Calculations on N at the Σ11 (113)[1-10] symmetric tilt grain boundary in bcc Mo (one solute atom per 0.99 nm²) with r2SCAN (remark: only its sign was checked against measurements) yield a Rice-Wang ΔW_sep per solute, no solute migration to a better surface site after cleavage (< 0 embrittling) of 0.33 eV and a segregation-induced change in ideal work of fracture per unit area, solute staying at its as-cleaved site of 0.05 J/m2. With RPBE, we obtain for the Σ3 (112)[1-10] symmetric tilt CSL boundary in CsCl-type NiAl with Al substituted by W (one solute atom per 0.80 nm²) (remark: not checked against measurements) a Rice-Wang ΔW_sep per solute, most favorable free-surface site on either side of the fracture (< 0 embrittling) of -0.22 eV. Calculations on Sb substituting for Si at the coincidence interface of C54 TiSi2(001) with Si-terminated 3C-SiC(111) (one solute atom per 0.59 nm², matched at 3:7 surface cells, rotated by 10.7°, SiC strained by 1.6% and 1%, with a the shortest axis and c the longest) with r2SCAN (remark: this method missed its lab check; an idealized interface, with no sites tried inside the SiC; includes a transfer of charge that parted faces wouldn't have) yield a Δ(2γ_int) per solute atom in the Rice-Wang model, solute on the SiC fracture surface (negative = embrittling) of -1.62 eV and a solute effect on work of separation, ΔW_sep per unit area, solute on the SiC cleavage surface of -0.44 J/m2. Calculations on Cl replacing Mo at the coincidence heterointerface of the tetragonal polymorph of MoSi2, (110) face, and the Ti-terminated (111) face of TiN (one solute atom per 0.71 nm², matched at 4:9 surface cells, rotated by 0.1°, TiN strained by 0.9% and 0.6%) with RPBE (remark: the same calculation in r2SCAN missed its lab check; an idealized interface, with no sites tried inside the TiN; the conductor would break within itself first) yield a Δ(2γ_int) per solute atom in the Rice-Wang model, solute on the MoSi2 fracture surface (negative = embrittling) of -3.41 eV. With RPBE, we obtain for Cu substituting for Al at the metastable form of the coincidence interface of RuAl(110) with O-terminated α-quartz SiO2(0001) (one solute atom per 1.26 nm², matched at 10:6 surface cells, rotated by 0°, SiO2 strained by 1.1% and -1%) (remark: the same calculation in r2SCAN missed its lab check; an idealized interface, with no sites tried inside the SiO2; the partner has distorted; the clean interface may be only metastable; the host has moments that may be an artifact; the interface was relaxed in a higher electronic state; the conductor would break within itself first; the fracture surfaces are metastable; the bare oxygen-rich face may have a lower form) a Δ(2γ_int) per solute atom in the Rice-Wang model, solute on the RuAl fracture surface (negative = embrittling) of -0.52 eV. Calculations on the (114)[1-10] symmetric tilt GB of C11b MoSi2 with an interstitial B solute (one solute atom per 0.81 nm²) with r2SCAN (remark: not checked against measurements; the host has moments that may be an artifact; the fracture surfaces are metastable) yield a Rice-Wang ΔW_sep per solute, most favorable free-surface site on either side of the fracture (< 0 embrittling) of -0.81 eV, a change in the Griffith work of interfacial separation due to the solute (most stable site on either fracture surface) of -0.16 J/m2 and a surface binding energy of the solute with respect to an interstitial site in bulk MoSi2, most stable site on either fracture surface, negative for binding of -2.55 eV. Calculations on Cl substituting for Sc at the Σ11 (113)[1-10] symmetric tilt grain boundary in L12 Al3Sc (one solute atom per 1.11 nm²) with RPBE (remark: not checked against measurements; a lower, rearranged form isn't counted) yield a Rice-Wang ΔW_sep per solute, most favorable free-surface site on either side of the fracture (< 0 embrittling) of -2.53 eV. Calculations on F at the Σ5 (310)[001] symmetric tilt grain boundary in fcc Cu (one solute atom per 0.81 nm²) with RPBE (remark: only its sign in r2SCAN was checked against measurements) yield a Rice-Wang ΔW_sep per solute, most favorable free-surface site on either side of the fracture (< 0 embrittling) of -1.60 eV. With PBEsol, we obtain for Co segregant at the Σ3 (111)[1-10] STGB in bcc W (one solute atom per 0.70 nm²) (remark: only its sign in r2SCAN was checked against measurements) a Rice-Wang ΔW_sep per solute, no solute migration to a better surface site after cleavage (< 0 embrittling) of 0.59 eV. With RPBE, we obtain for N at the coincidence interface of Ru(0001) with TiN(001) (one solute atom per 1.01 nm², matched at 16:11 surface cells, rotated by 4.3°, TiN strained by 3.1% and -0.2%) (remark: the same calculation in r2SCAN missed its lab check; an idealized interface, with no sites tried inside the TiN) a Δ(2γ_int) per solute atom in the Rice-Wang model, solute on the TiN fracture surface (negative = embrittling) of 0.17 eV. With PBEsol, we obtain for Ag segregant at the Al-terminated Mo(110)/α-Al2O3(0001) coincidence interface (one solute atom per 0.77 nm², matched at 11:4 surface cells, rotated by 7.1°, Al2O3 strained by 2.4% and -3.9%) (remark: the same calculation in r2SCAN missed its lab check; an idealized interface, with no sites tried inside the Al2O3; the cell's two interfaces act on each other across the thin layer) a Rice-Wang change in work of separation per solute atom, solute on the Mo fracture surface (negative if embrittling) of -1.41 eV. With RPBE, we obtain for Co at the coincidence interface of Ru(0001) with bcc Ta(110) (one solute atom per 0.76 nm², matched at 6:5 surface cells, rotated by 19.5°, Ta strained by 0.2% and -1.8%) (remark: the same calculation in r2SCAN missed its lab check; an idealized interface, with no sites tried inside the Ta; the conductor would break within itself first) a Rice-Wang change in work of separation per solute atom, solute on the Ru fracture surface (negative if embrittling) of -0.05 eV.